formula  space group  method  C44 [GPa]  Poisson's ratio (Hill)
In2TeSe  P63mc, hexagonal  PET-OMAD-S+D3(BJ) (machine-learned potential)  10.86  0.300